First-principles data

rhombohedral Mg$_{2}$Pt$_{3}$Si (R$\bar{3}$m, No. 166)
functional: DFT-r2SCAN
density of states within about 0.2 eV of the Fermi level: 0.249 states/eV per atom

orthorhombic Zr$_{3}$TiN$_{2}$ (Amm2, No. 38)
functional: PET-MAD-S 1.6 (machine-learned potential)
volume: 15 Å³/atom

wurtzite beryllium monoxide
functional: DFT-r2SCAN
lowest optical phonon at the zone centre (negative if imaginary): 338.3 cm⁻¹
mean lattice thermal conductivity at 300 K: 354.4 W/(m K)
lattice thermal conductivity across the c axis at 300 K: 358.1 W/(m K)
lattice thermal conductivity along the c axis at 300 K: 347.1 W/(m K)
mean lattice thermal conductivity at 300 K with a single isotope of each element: 362.6 W/(m K)
experiment: thermal conductivity = 272 W/(m K) (300 K, 99.5% BeO), thermal conductivity = 370 W/(m K) (bromellite, in the basal plane), thermal conductivity = 250 W/(m K) (substrate)

tetragonal tantalum tetratelluride (P4/mcc, No. 124)
functional: BEEF-vdW
remark: without LO-TO splitting
top optical phonon: 171 cm-1